Compound, Space group, System, Functional, Surface energy [J/m2]
I5Na4Tl (001) surface, Immm, film 11.5 angstroms in thickness, r²SCAN, 0.25